DFT results

Calculations on LaPdAgGe2 (space group I-4m2) with DFT-r2SCAN yield a ħω_p of 5.24 eV, a root mean square (RMS) electron velocity on the Fermi surface of 7.65 ×10⁵ m/s, a bulk resistivity × electron mean free path of 14.0 ×10⁻¹⁶ Ω m², a lowest plasma frequency ωp of 4.62 eV, a largest principal plasma frequency of 6.30 eV and a resistivity scaling figure of merit ρλ for the best axis of 9.73 ×10⁻¹⁶ Ω m².
Calculations on Y2AgIn8 (space group P4/mmm) with DFT-r2SCAN yield a ħω_p of 4.76 eV, a root mean square (RMS) electron velocity on the Fermi surface of 7.62 ×10⁵ m/s, a bulk resistivity × electron mean free path of 17.7 ×10⁻¹⁶ Ω m², a lowest plasma frequency ωp of 3.88 eV, a largest principal plasma frequency of 5.14 eV and a resistivity scaling figure of merit ρλ for the best axis of 15.8 ×10⁻¹⁶ Ω m².
Calculations on In2GaBi (space group P21/m) with r²SCAN+rVV10 yield a ħω_p of 6.91 eV, a root mean square (RMS) electron velocity on the Fermi surface of 10.4 ×10⁵ m/s, a bulk resistivity × electron mean free path of 11.6 ×10⁻¹⁶ Ω m², a lowest plasma frequency ωp of 6.35 eV, a largest principal plasma frequency of 7.31 eV and a resistivity scaling figure of merit ρλ for the best axis of 10.2 ×10⁻¹⁶ Ω m².
With DFT-r2SCAN, we obtain for Rh3Ir (space group I4/mmm) a ħω_p of 8.55 eV, a root mean square (RMS) electron velocity on the Fermi surface of 5.90 ×10⁵ m/s, a bulk resistivity × electron mean free path of 4.26 ×10⁻¹⁶ Ω m², a lowest plasma frequency ωp of 8.14 eV, a largest principal plasma frequency of 8.75 eV and a resistivity scaling figure of merit ρλ for the best axis of 4.10 ×10⁻¹⁶ Ω m².
With DFT-r2SCAN, we obtain for Ta7Mo (space group C2/m) a ħω_p of 6.43 eV, a root mean square (RMS) electron velocity on the Fermi surface of 5.27 ×10⁵ m/s, a bulk resistivity × electron mean free path of 6.65 ×10⁻¹⁶ Ω m², a lowest plasma frequency ωp of 5.46 eV, a largest principal plasma frequency of 7.60 eV and a resistivity scaling figure of merit ρλ for the best axis of 4.75 ×10⁻¹⁶ Ω m².
With DFT-r2SCAN, we obtain for Sc3Cu3Ga8 (space group Immm) a ħω_p of 2.89 eV, a root mean square (RMS) electron velocity on the Fermi surface of 3.75 ×10⁵ m/s, a bulk resistivity × electron mean free path of 25.2 ×10⁻¹⁶ Ω m², a lowest plasma frequency ωp of 2.67 eV, a largest principal plasma frequency of 3.07 eV and a resistivity scaling figure of merit ρλ for the best axis of 20.5 ×10⁻¹⁶ Ω m².
With DFT-r2SCAN, we obtain for MgZr2C (space group R-3m) a ħω_p of 3.09 eV, a root mean square (RMS) electron velocity on the Fermi surface of 4.52 ×10⁵ m/s, a bulk resistivity × electron mean free path of 25.2 ×10⁻¹⁶ Ω m², a lowest plasma frequency ωp of 2.42 eV, a largest principal plasma frequency of 3.38 eV and a resistivity scaling figure of merit ρλ for the best axis of 21.2 ×10⁻¹⁶ Ω m².
Calculations on FePdAu (space group I4mm) with DFT-r2SCAN yield a ħω_p of 6.43 eV, a root mean square (RMS) electron velocity on the Fermi surface of 5.68 ×10⁵ m/s, a bulk resistivity × electron mean free path of 8.81 ×10⁻¹⁶ Ω m², a lowest plasma frequency ωp of 6.25 eV, a largest principal plasma frequency of 6.53 eV and a resistivity scaling figure of merit ρλ for the best axis of 8.01 ×10⁻¹⁶ Ω m².
With DFT-r2SCAN, we obtain for Pd15PtCu4 (space group P4/mmm) a ħω_p of 5.19 eV, a root mean square (RMS) electron velocity on the Fermi surface of 3.64 ×10⁵ m/s, a bulk resistivity × electron mean free path of 8.62 ×10⁻¹⁶ Ω m², a lowest plasma frequency ωp of 4.80 eV, a largest principal plasma frequency of 5.37 eV and a resistivity scaling figure of merit ρλ for the best axis of 7.99 ×10⁻¹⁶ Ω m².
Calculations on Sr2AgAl7 (space group P-4m2) with DFT-r2SCAN yield a ħω_p of 3.94 eV, a root mean square (RMS) electron velocity on the Fermi surface of 7.12 ×10⁵ m/s, a bulk resistivity × electron mean free path of 24.0 ×10⁻¹⁶ Ω m², a lowest plasma frequency ωp of 1.72 eV, a largest principal plasma frequency of 4.67 eV and a resistivity scaling figure of merit ρλ for the best axis of 17.6 ×10⁻¹⁶ Ω m².
With DFT-r2SCAN, we obtain for BaFePu2N4 (space group Cmcm) a ħω_p of 0.55 eV, a root mean square (RMS) electron velocity on the Fermi surface of 0.58 ×10⁵ m/s, a bulk resistivity × electron mean free path of 104 ×10⁻¹⁶ Ω m², a lowest plasma frequency ωp of 0.25 eV, a largest principal plasma frequency of 0.72 eV and a resistivity scaling figure of merit ρλ for the best axis of 63.4 ×10⁻¹⁶ Ω m².
With DFT-r2SCAN, we obtain for ErNi4B (space group P6/mmm) a ħω_p of 3.70 eV, a root mean square (RMS) electron velocity on the Fermi surface of 4.16 ×10⁵ m/s, a bulk resistivity × electron mean free path of 15.6 ×10⁻¹⁶ Ω m², a lowest plasma frequency ωp of 2.89 eV, a largest principal plasma frequency of 4.95 eV and a resistivity scaling figure of merit ρλ for the best axis of 9.12 ×10⁻¹⁶ Ω m².
With DFT-r2SCAN, we obtain for LaZn2Ga2 (space group P4/nmm) a ħω_p of 4.99 eV, a root mean square (RMS) electron velocity on the Fermi surface of 8.00 ×10⁵ m/s, a bulk resistivity × electron mean free path of 16.5 ×10⁻¹⁶ Ω m², a lowest plasma frequency ωp of 4.22 eV, a largest principal plasma frequency of 5.33 eV and a resistivity scaling figure of merit ρλ for the best axis of 14.9 ×10⁻¹⁶ Ω m².
Calculations on Ni5Te (space group P-62m) with DFT-r2SCAN yield a ħω_p of 2.85 eV, a root mean square (RMS) electron velocity on the Fermi surface of 2.02 ×10⁵ m/s, a bulk resistivity × electron mean free path of 13.5 ×10⁻¹⁶ Ω m², a lowest plasma frequency ωp of 2.75 eV, a largest principal plasma frequency of 3.06 eV and a resistivity scaling figure of merit ρλ for the best axis of 11.8 ×10⁻¹⁶ Ω m².
Calculations on V12MoSi3 (space group Pmmm) with DFT-r2SCAN yield a ħω_p of 2.02 eV, a root mean square (RMS) electron velocity on the Fermi surface of 1.53 ×10⁵ m/s, a bulk resistivity × electron mean free path of 19.9 ×10⁻¹⁶ Ω m², a lowest plasma frequency ωp of 1.97 eV, a largest principal plasma frequency of 2.08 eV and a resistivity scaling figure of merit ρλ for the best axis of 18.7 ×10⁻¹⁶ Ω m².
With DFT-r2SCAN, we obtain for Pd4Ag3Bi (space group I4/mmm) a ħω_p of 5.10 eV, a root mean square (RMS) electron velocity on the Fermi surface of 7.36 ×10⁵ m/s, a bulk resistivity × electron mean free path of 14.5 ×10⁻¹⁶ Ω m², a lowest plasma frequency ωp of 4.29 eV, a largest principal plasma frequency of 5.47 eV and a resistivity scaling figure of merit ρλ for the best axis of 12.5 ×10⁻¹⁶ Ω m².